SrLi₂PH (space group Cmcm) was studied in HSEsol, where its computed direct gap E_g,dir equals 2.383 eV.
FeK₂Se₂ (space group Ibam) was studied in GGA-PBEsol, where its formation energy equals -0.78 eV per atom.
ordered In₀.₅Ga₀.₅As (space group R3̄m) (-0.75% isotropic strain within the (112̄0) plane) was studied in CHGNet 0.3.0 (machine-learned potential), where its mean atomic volume equals 22.0 A^3/atom.
Pt2Pd2GeSi3 (space group Pm) was studied in MACE-MPA-0 (machine-learned potential) (remark: without LO-TO splitting), where its ω_max(Γ) equals 342 cm⁻¹.
Within GGA-PBEsol, Ga₂Ir₄Sr₄SiGe (space group I4mm) is found to have a density of states within about 0.4 eV of the Fermi energy of 0.486 states/eV per atom.
Within GGA-PBEsol, HfHgGa2 (space group P4/mmm) is found to have a softest optical mode frequency at q = 0 (negative if unstable) of 72.67 cm⁻¹.
Within HSE06+D3, C₁₆H₄Cl₄N₄ (space group P1̄) is found to have a computed direct gap E_g,dir of 2.388 eV.
Within GGA-PBEsol, GdAuAl4Ge2 (space group R-3m) is found to have a density of states within about 0.2 eV of the Fermi energy of 0.314 states/eV per atom, a DOS spin polarization near E_F of -32.41 % and a largest atomic spin magnetic moment of 6.957 Bohr magnetons.